Simulation summary

DFT-r2SCAN predicts that Cl substituting for Mo at the coincidence interface of tetragonal MoSi2(110) with β-Si3N4(0001) (Γ = 1/0.53 atoms/nm², 3:1 interface supercell, twisted by 29.9°, Si3N4 lattice strained 3.1% and 2.8%) (remark: not checked against measurements; an idealized interface, with no sites tried inside the Si3N4) has a lowest segregation energy, referenced to a substitutional site in bulk MoSi2 (negative values favour segregation) of -5.93 eV.
r2SCAN+rVV10 predicts that imidazole adsorbed on amorphous SiO2 with 2.1 OSiMe3 and 2.1 OH per nm² (non-dissociative adsorption, θ = 0.69 nm⁻²) (remark: distant slab atoms move, so it may depend on the cell's size; one small patch, and a learned potential made the glass; the surface is metastable, as it has a lower form) has a deformation energy of the substrate of 0.32 eV, a deformation energy of the adsorbate of 0.02 eV, an interaction energy of adsorbate and substrate frozen in their adsorbed geometries of -1.20 eV and an E_ads,nl (nonlocal dispersion part of the adsorption energy) of -0.31 eV.
DFT (LDA) gives rock salt GaN with Be on 12.5% of the cation sites and compensating vacancies on 4.17% of the N sites (stress-free, one quasi-random Ga42Be6N46 cell) (remark: the same calculation in r2SCAN+rVV10 missed its lab check) an energy referenced to the wurtzite polymorph of 773.2 meV per formula unit.
scalar-relativistic MP2 gives the Rh–W pair (neutral atoms, isolated) (lowest-energy electronic solution found, vs. two non-interacting atoms) (remark: not checked against measurements) an interaction energy ΔE_int at 0.4 Å of 7532.4 eV, an interaction energy ΔE_int at 0.45 Å of 5219.8 eV, an interaction energy ΔE_int at 0.5 Å of 3671.8 eV, an interaction energy ΔE_int at 0.6 Å of 1961.6 eV, an interaction energy ΔE_int at 0.7 Å of 1115.8 eV and an interaction energy ΔE_int at 0.8 Å of 645.8 eV.
DFT-r2SCAN gives the H_i-V_O associate in monoclinic ZrO2 in P21/c (net charge -1, at the O lattice position having 4 Zr atoms 2.15 to 2.27 Å away) (remark: such values missed their lab check) a defect-induced change in the 1s binding energy of one oxygen atom 3.1 Å from the center of the defect (initial-state model, relative to the perfect crystal) of -0.17 eV, an initial-state O 1s ΔBE referenced to the defect-free host (1 atom, distance to defect center 3.2 Å, algebraic minimum over 2 nonequivalent sites at that distance) of -0.23 eV, an initial-state ΔE_B(O 1s) w.r.t. perfect crystal (one atom at r = 3.2 Å from defect center, higher-valued of 2 site types at this r) of -0.10 eV, a defect-induced change in the 1s binding energy of one oxygen atom 3.4 Å from the center of the defect (initial-state model, relative to the perfect crystal) of -0.10 eV, a defect-induced change in the 1s binding energy of one oxygen atom 3.7 Å from the center of the defect (initial-state model, relative to the perfect crystal) of -0.24 eV and an initial-state contribution to the O 1s XPS binding-energy shift from the pristine crystal, averaged over 2 atoms 4.0 Å from the defect centre of -0.26 eV.
transition-state theory on r2SCAN+rVV10 gives the reaction Si(nPr)(OMe)3 → Si(nPr)(OMe)2* + OMe* (Si(nPr)(OMe)3 = trimethoxy(propyl)silane) on Cu2O(100) with 5.6 bridging OH per nm² (a model of copper's native oxide) (1.43 nm² cell, gas at 10 Pa) (remark: this method missed its lab check on sticking probabilities; a lower path may exist; with estimated vibrations) a log10 of the attempt frequency for reaction from the adsorbed state in s⁻¹ at 250 °C of 10.7 and a base-10 logarithm of the unimolecular rate constant from the adsorbed state in s⁻¹ at 250 °C of 0.8.
HSE06 on r2SCAN geometries predicts that migration of the Cu interstitial in VN (vanadium nitride) in P-6m2 (remark: not checked against measurements; a hybrid on so coarse a k-mesh is unreliable in a metal) has an E_m (3D) of 2.71 eV.
optB88-vdW//rev-vdW-DF2 predicts that a (310) slab of Cu-Al compound CuAl2 in I4/mcm (outer planes as cut: Al/Al/Cu2/Al at depths of 0.0/0.1/0.4/0.6 Å, axes: 6.0 × 6.0 × 4.9 Å) (remark: not checked against measurements) has a work function Φ of 4.59 eV.
DFT-PBEsol gives a random distribution of Cl on the N sublattice of TiN (titanium nitride) in Fm-3m (2.9 defects per 100 lattice sites, i.e. 6% of the N sublattice) a r.m.s. atomic displacement √⟨u²⟩ relative to the lattice sites of 0.12 angstrom and a largest principal strain against the perfect crystal at equal volume (in any cell, uncertain by up to 2 points) of 0.2 %.
scalar-relativistic r2SCAN gives the Cu–Sr pair (neutral atoms, isolated) (lowest-energy electronic solution found, vs. two non-interacting atoms) (remark: not checked against measurements) an interaction energy ΔE_int at 2 Å of 0.323 eV, an interaction energy ΔE_int at 2.2 Å of -0.850 eV and an interaction energy ΔE_int at 2.4 Å of -1.442 eV.
rev-vdW-DF2//r2SCAN+rVV10 gives the etch reaction NiCl2(s) + Htfac(g) → NiCl(tfac)(g) + HCl(g) (tfac = trifluoroacetylacetonate) of bulk NiCl2 in R-3m (remark: only r2SCAN+rVV10 has a lab check's verdict) an overall reaction energy per removed atom of 1.95 eV.
r2SCAN on r2SCAN+rVV10 geometries predicts that a surface O atom (bonded to H and 2 Al, and to Al of the adsorbate; donating 2 H bonds to O; 0.1 Å above the adsorbate-free surface's top heavy atom) beside intact adsorbed AlF3 on hydroxylated α-Al2O3(0001), with 15.3 bridging OH per nm² (coverage 0.73 per nm²) has a Bader charge on O in the ground state of -1.56 e and a q_Bader(O) with the core hole (hole charge included) of -0.97 e.
DFT-r2SCAN predicts that the CsCl-type RuAl(110) / 4 atomic planes of rock-salt TiN(001) / CsCl-type RuAl(110) junction (bottom/middle/top, surface cell ratio 7:10:7, ε_max = 0.9%, in-plane rotation of close-packed rows between adjacent crystals 9° (lower interface), 9° (upper interface)) (remark: an idealized interface; a lower structure may exist) has an interplanar spacing across the interface between TiN and the upper RuAl of 2.44 angstrom, a shortest interfacial N-Al distance, TiN to top RuAl of 2.44 angstrom, a shortest interfacial N-Ru distance, TiN to top RuAl of 2.12 angstrom, a shortest interfacial Ti-Al distance, TiN to top RuAl of 2.81 angstrom and a shortest interfacial Ti-Ru distance, TiN to top RuAl of 2.25 angstrom.
DD-r2SCAN predicts that the point defect H_i in polar orthorhombic HfO2 in Pca21 (total magnetic moment 0 μB for q = +1 and 1 μB for q = 0) (remark: one charge is never the lowest (negative U); such values missed their lab check) has a vertical defect-to-conduction-band transition energy, initial charge 0 of 2.67 eV and an E_em for hole capture at q = 0 (vertical, if radiative) of 4.21 eV.
r2SCAN-D4//ωB97X-D3(BJ) predicts that the electron-induced ion-pair dissociation of gaseous Ir(CO)(PH3) into PH3⁺ and Ir(CO)⁻ (remark: not checked against measurements; includes a large, rough spin-orbit shift) has a thermochemical threshold at 0 K of 10.24 eV.
DFT (LDA) predicts that Hf0.5Zr0.5O2 + 12.5 at.% Dy (cation basis), orthorhombic Pbca, antipolar, with 3.12% of O sites empty to balance the dopant charge (cell and ions relaxed to zero stress, single Hf14Zr14Dy4O62 SQS cell) (remark: not checked against measurements) has a shortest lattice parameter of the pseudocubic cell of 5.022 angstrom, a pseudocubic lattice parameter b_pc, with a_pc ≤ b_pc ≤ c_pc of 5.078 angstrom and a longest pseudocubic lattice constant of 5.204 angstrom.
optB88-vdW//rev-vdW-DF2 predicts that the reaction Ta((CH3)3CN)(N(CH3)2)3* → Ta((CH3)3CN)(N(CH3)2)2* + N(CH3)2* on Si-terminated TaSi2(10-12) (remark: the same calculation in rev-vdW-DF2 missed its lab check) has an E_TS − E_IS, with the adsorbed reactant as initial state of 0.57 eV and an E_a,app (from the gas-phase reactant) of -1.83 eV.
rev-vdW-DF2 gives NH adsorbed on Mo(321) a net Bader charge of the adsorbate of -0.95 e, a change in work function due to adsorption of one adsorbate per 1.11 nm² of -0.17 eV and an upper end of the adsorbate's harmonic vibrational spectrum of 3354 cm-1.
HSE06 on r2SCAN geometries gives an O atom (bonded to 2 In and 2 Ga; 2.86 Å from the defect) at an O vacancy holding two H (charge +2; as one H on metal and a hydroxyl; the missing O was bonded to 2 In and 1 Zn; nearest metals In at 2.1 Å, In at 2.1 Å, Zn at 2.6 Å, Zn at 3.6 Å and Zn at 3.6 Å) in low-density a-InGaZnO4 (ρ = 5.53 g/cm³) (remark: such values missed their lab check; a learned potential made the glass; the sign means little, as η is near 1) a nuclear quadrupole coupling constant C_Q of ¹⁷O of -2.54 MHz.
HSE06 ΔSCF on r2SCAN geometries gives Mg on Si's site next to a vacancy of N in beta-Si3N4 in P63/m (charge -1, on the N site with 3 Si at 1.73 Å, atom: Mg with 3 N at 1.94 to 1.95 Å, part of the defect) (remark: such values missed their lab check, which had only other elements; the frozen core may make Mg's shifts 10 to 20% too large) a Mg 2p binding energy minus that of magnesium substituting for silicon in charge state -2 of 1.54 eV.
HSE06 on r2SCAN geometries gives a Zn atom (bonded to 5 O at 1.99 to 2.49 Å) in amorphous In-Ga-Zn-O (In:Ga:Zn = 2:1:3) (no defects, quench #1) (remark: such values missed their lab check; a learned potential made the glass) a zinc-67 quadrupolar coupling C_Q of -20.9 MHz.
optB88-vdW//rev-vdW-DF2 predicts that the CH3 adsorbate layer on the mixed Si–Ti termination of C54 TiSi2(131) (axis convention a < b < c) (supercell area of 1.11 nm²) (remark: not checked against measurements; the surface itself rearranges; at best metastable in rev-vdW-DF2; a forced packing, past saturation) has an average binding energy per adsorbate at 12.7 per nm², with negative meaning bound of -1.42 eV.
DFT-r2SCAN predicts that the point defect Co_B in cubic BAs in F-43m (total magnetic moment 2 μB for q = 0 and 3 μB for q = -1) (remark: such values missed their lab check) has a Franck–Condon relaxation energy in charge state 0 after a vertical transition from charge state -1 of 0.06 eV, a S (q = 0, from the q = -1 geometry) of 2.7, a 1D effective phonon energy ħΩ, charge 0, 0/-1 CCD of 21 meV, a Franck–Condon relaxation energy in charge state -1 after a vertical transition from charge state 0 of 0.08 eV, a S (q = -1, from the q = 0 geometry) of 3.3 and a 1D effective phonon energy ħΩ, charge -1, 0/-1 CCD of 23 meV.
PBEsol on r2SCAN+rVV10 geometries gives rutile TiO2 with 1 Ge for Ti in 8 formula units ((110) film clamped to the lattice of RuO2, space group Cm, the ideal rutile cell's axes a ≤ b) (remark: not checked against measurements; for one orientation of the dopants) a mean Z*_aa(Ti) of 6.16 e, an average Born effective charge of Ti along the b axis of 6.16 e, an avg. Ti Born effective charge (BEC, cc component) of 7.06 e, a mean Z*_aa(Ge) of 5.01 e, an average Born effective charge of Ge along the b axis of 5.01 e and an avg. Ge Born effective charge (BEC, cc component) of 5.41 e.
PBEsol ΔSCF on r2SCAN+rVV10 geometries gives a surface Ir atom (bonded to 9 Ir, and to C of the adsorbate; 1.0 Å below the adsorbate-free surface's top heavy atom) beside reacted W(CO)6 (split into C4O4W (on Ir and O) and 2 × CO (on Ir)) on p(2×2)-O/Ir(111) (0.25 ML, fcc hollow) (areal coverage of 0.98 per square nanometer) (remark: its lab check passed, but had no case like this; other products may be lower) an Ir 4f7/2 core-electron binding energy (CEBE) from E_F on a scale anchored to one measured line of 60.53 eV and an Ir 4f7/2 BE shift from the substrate signal of -0.27 eV.
r2SCAN+rVV10 gives tetramethylethylenediamine adsorbed on bare Cu(111) (coverage 0.67 per nm², intact) a d_min(N_ads-Cu_surf) of 2.27 angstrom and a largest C-N bond length change, adsorbed minus free molecule of 0.026 angstrom.
optB88-vdW//rev-vdW-DF2 predicts that the reaction CH3C(CH2)C(CH3)CH3* → dmbd* + H* on Al-terminated RuAl(100) (dmbd: 2,3-dimethylbutadiene) (remark: not checked against measurements) has a reaction energy with each species adsorbed separately of -0.16 eV.
RPBE + defect scattering theory gives off-center substitutional O at the Al site in Ni-Al compound Ni2Al3 in P-3m1 (Al 1a site) (remark: not checked against measurements) an average residual resistivity per at.% over crystal directions, dilute limit of 27.6 μΩ cm per at.%.
CCSD(T)//ωB97X-D3(BJ) predicts that Cl atom elimination from ZrCl(OH)2 upon gas-phase electron capture to leave the Zr(OH)2⁻ anion (remark: not checked against measurements) has a thermochemical threshold at 0 K of 4.75 eV.
PBEsol on rescaled r2SCAN geometries predicts that a free-standing (111) nanofilm (thickness 0.67 nm) of Nb in Im-3m (7-atomic-layer film with current flowing along [10-1] at 300 K) (remark: not checked against measurements; functionals differ widely on its moments) has a ballistic Landauer conductance per unit width at μ − E_F = -0.2 eV of 7.21 G₀/nm, a ballistic Landauer conductance per unit width at μ − E_F = -0.1 eV of 5.61 G₀/nm, a ballistic Landauer conductance per unit width at μ − E_F = +0.1 eV of 6.27 G₀/nm and a ballistic Landauer conductance per unit width at μ − E_F = +0.2 eV of 6.51 G₀/nm.
DFT-r2SCAN predicts that an O atom (bonded to 1 In, 1 Ga and 1 Zn; 3.92 Å from the defect) at an O vacancy holding one H (charge +1; as H on metal; the missing O was bonded to 3 In and 1 Zn; nearest metals Zn at 2.0 Å, In at 2.2 Å, In at 2.5 Å, In at 2.5 Å and In at 3.6 Å) in amorphous In-Ga-Zn-O (In:Ga:Zn = 3:1:2) (remark: such values missed their lab check; a learned potential made the glass) has a nuclear quadrupole coupling constant C_Q of ¹⁷O of 5.49 MHz and a quadrupolar asymmetry parameter η_Q of 0.25.
ωB97M-V/SMD//B3LYP-D4 predicts that the aqueous reaction in which water, with the aid of HF, breaks the Si-Br bond on post-halogen-etch silicon (modeled as the cluster SiH(SiH3)2-Br) (3 additional explicit water molecules, 1 M etchant, associative mechanism) (remark: this method missed its lab check; rough, as its top isn't a saddle) has an electronic part (gas phase) of the Gibbs activation barrier at 25 °C of -28.3 kJ/mol, an implicit solvation contribution to the free energy barrier at 25 °C of 6.3 kJ/mol, a ZPE part of the Gibbs barrier (25 °C) of 4.4 kJ/mol, a thermal enthalpy term ΔH‡_therm of the Gibbs energy of activation at 25 °C of 2.4 kJ/mol and an entropy term (-TΔS) of the free energy barrier at 25 °C of 46.8 kJ/mol.